Simulation summary

HSE06 + one-dimensional multiphonon theory gives a lithium-for-gallium substitution next to an oxygen-for-nitrogen substitution in wurtzite gallium nitride (net magnetization 1 μB (q = 0), 0 μB (q = -1)) (remark: from an extrapolated curve; near or past the s-wave limit, so it only shows fast capture; such values missed their lab check badly, and real capture can be far faster) a direct NMP hole capture cross section, 300 K, charge state -1 of 3.6e-14 cm², a direct NMP hole capture cross section, 150 K, charge state -1 of 7.3e-14 cm², a direct NMP hole capture cross section, 450 K, charge state -1 of 2.3e-14 cm², a hole trapping coefficient at 300 K via direct multiphonon emission, trap charge state -1 prior to capture of 3.6e-07 cm³/s and an activation energy of the hole capture cross section near 300 K for charge state -1 of -0.03 eV. HSE06 + one-dimensional multiphonon theory gives Mg on Zn's site next to N on O's site in InGaZnO4 in P2/m (with its cations ordered, on the O site with 2 Ga + 2 Zn neighbours at a mean 1.99 Å, net spin 1 μB at charge +2 and 0 μB at charge +1, in a metastable form at charge +1) (remark: one charge is never the lowest (negative U); the pair isn't bound at some charges; other routes probably dominate; such values missed their lab check badly, and real capture can be far faster) a direct multiphonon-emission cross section for conduction-band electron capture at 300 K, q = +2 of 1.4e-15 cm², a direct multiphonon-emission cross section for conduction-band electron capture at 150 K, q = +2 of 2.7e-15 cm², a direct multiphonon-emission cross section for conduction-band electron capture at 450 K, q = +2 of 9e-16 cm², a direct multiphonon rate coefficient for electron capture at T = 300 K into the defect with initial charge q = +2 of 3.2e-08 cm³/s and an apparent activation energy for thermally activated electron capture, from σn(T) near 300 K, capture at charge +2 of -0.03 eV. DD-r2SCAN + one-dimensional multiphonon theory with HSE06 coupling gives a silicon-for-hafnium substitution next to a tungsten-for-hafnium substitution in m-hafnia (total magnetization (μB): 1 for q = -1, 2 for q = -2, metastable minimum for q = -1) (remark: may be a broken-symmetry spin state; a lower electronic state was found; other routes probably dominate; such values missed their lab check badly, and real capture can be far faster) a direct multiphonon-emission cross section for conduction-band electron capture at 300 K, q = -1 of 1.4e-18 cm². DD-r2SCAN + one-dimensional multiphonon theory with HSE06 coupling predicts that a copper-for-zinc substitution next to an oxygen vacancy in B4 zinc oxide (net magnetization 0 μB (q = +1), 1 μB (q = 0)) (remark: a lower electronic state was found; one charge is never the lowest (negative U); one vibration describes it poorly; from an extrapolated curve; other routes probably dominate; near or past the s-wave limit, so it only shows fast capture; such values missed their lab check badly, and real capture can be far faster) has a direct multiphonon-emission cross section for conduction-band electron capture at 300 K, q = +1 of 2.7e-13 cm². r2SCAN + one-dimensional multiphonon theory with HSE06 coupling gives a ruthenium interstitial defect in 4H-silicon carbide (net magnetization 1 μB (q = -1), 0 μB (q = -2)) (remark: the carrier changes its orbital on the way; such values missed their lab check badly, and real capture can be far faster) a direct multiphonon-emission cross section for conduction-band electron capture at 300 K, q = -1 of 1.7e-16 cm². r2SCAN + one-dimensional multiphonon theory with HSE06 coupling predicts that a substitutional arsenic dopant next to a nitrogen interstitial defect in silicon-I (net magnetization 0 μB (q = +2), 1 μB (q = +1)) (remark: one charge is never the lowest (negative U); the pair isn't bound at some charges; one charge would lose its carrier to a band; such values missed their lab check badly, and real capture can be far faster) has a direct NMP hole capture cross section, 300 K, charge state +1 of 2.8e-18 cm². HISS + one-dimensional multiphonon theory with HSE06 coupling predicts that a nitrogen-for-oxygen substitution in rutile germania in P4_2/mnm (total magnetization (μB): 0 for q = +5, 1 for q = +4, metastable minimum for q = +4) (remark: it has rearranged away from the named sites; the same atoms are lower as another defect; an unsure charge correction; from an extrapolated curve; near or past the s-wave limit, so it only shows fast capture; such values missed their lab check badly, and real capture can be far faster) has a direct multiphonon-emission cross section for conduction-band electron capture at 300 K, q = +5 of 2.1e-11 cm². DD-r2SCAN + one-dimensional multiphonon theory with HSE06 coupling predicts that antisite silicon on the hafnium sublattice in hafnium silicate in I4_1/amd (net magnetization 0 μB (q = 0), 1 μB (q = -1)) (remark: from an extrapolated curve; such values missed their lab check badly, and real capture can be far faster) has a direct multiphonon-emission cross section for conduction-band electron capture at 300 K, q = 0 of 7.5e-16 cm².